## PdSeS [P21/c], +1% biaxial strain in the (001) plane
rev-vdW-DF2 results
largest Pd–ligand distance in the first coordination shell: 2.462 Å
(001) out-of-plane strain: -0.443 %

## PdCuAuSn [Pmm2]
r2SCAN results
largest Pd–ligand distance in the first coordination shell: 2.996 Å

## PdNiGeSi [Pmn2₁], (100) plane strained biaxially by -1%
PBE results
largest Pd–ligand distance in the first coordination shell: 2.831 Å
(100) out-of-plane strain: 1.718 %

## PdRuCo₈ [P2/m], (010) plane strained biaxially by -1%
PBEsol results
largest Pd–ligand distance in the first coordination shell: 2.567 Å
(010) out-of-plane strain: 0.712 %

## PtPd₂Ni₃Si₃ [Pm], (001) plane strained biaxially by +1%
PBE results
largest Pd–ligand distance in the first coordination shell: 2.981 Å
(001) out-of-plane strain: -1.280 %

## PdCrO2 [C2/m], -2.25% biaxial strain in the (010) plane
PBE results
largest Pd–ligand distance in the first coordination shell: 1.987 Å
(010) out-of-plane strain: 2.050 %

## La₂PdCoSi₄ [Amm2], at 8 GPa
PBEsol results
largest Pd–ligand distance in the first coordination shell: 2.449 Å
volumetric change: -6.281 %

## Ag₂PdO₂ [Immm], (001) plane strained biaxially by +1.2%
PBE results
largest Pd–ligand distance in the first coordination shell: 2.065 Å
(001) out-of-plane strain: -1.563 %

## PdAuSn8 [C222]
r2SCAN results
largest Pd–ligand distance in the first coordination shell: 2.816 Å

## CoPdSi₂ [P2₁], (001) plane strained biaxially by -1.5%
PBEsol results
largest Pd–ligand distance in the first coordination shell: 2.887 Å
(001) out-of-plane strain: 2.176 %

## PdNiSi₂ [P2₁/m], (001) plane strained biaxially by +1%
PBEsol results
largest Pd–ligand distance in the first coordination shell: 2.822 Å
(001) out-of-plane strain: -1.195 %

## Ti2PtPdSi4 [Pm], at 5 GPa
r2SCAN results
largest Pd–ligand distance in the first coordination shell: 2.722 Å
volumetric change: -3.126 %

## PtPdSi₂ [Pmc2₁], +2% [001] uniaxial strain
r2SCAN results
largest Pd–ligand distance in the first coordination shell: 2.924 Å
⟨ε_⊥⟩: -0.602 %

## CoPd₂NiGe₄ [Pm], (001) plane strained biaxially by -0.5%
PBE results
largest Pd–ligand distance in the first coordination shell: 2.936 Å
(001) out-of-plane strain: 0.521 %

## B19 TiPd, +4.5% [010] uniaxial strain
PBE results
largest Pd–ligand distance in the first coordination shell: 2.925 Å
⟨ε_⊥⟩: -1.321 %